Simulation summary

Compound; Space group; Functional; Formation energy from the elements [eV/atom]
Ba2YHfO6; Fm-3m; r²SCAN; -3.31